DFT results

h-BN (P6_3/mmc), point defect Mg_B, at the measured lattice, charge 0, spin 1/2, about C1 symmetry, nucleus: B with 3 N at 1.42 to 1.45 Å, 1.42 Å from the atom with the most spin | r2SCAN on HSE06 geometries | C_Q(¹¹B): 3.72 MHz | Voronoi atomic spin population ρ: -0.001 electrons
α-cristobalite SiO2(101) with 4.9 single silanols per nm², reaction O-H* + SnMe(NMe2)3 → O-Sn(NMe2)3* + CH4 (first ligand exchange), 1.63 nm² cell | HSE06-D3(BJ)//r2SCAN+rVV10 with a ωB97M-V cluster correction (remark: not checked against measurements) | adsorption energy E_ads of the reactant (negative = exothermic): -1.34 eV | reaction energy after byproduct desorption, relative to the separated reactants: -1.71 eV | energy of reaction with all products still adsorbed, relative to the isolated reactants: -1.86 eV | ΔE for desorption of the volatile product: 0.15 eV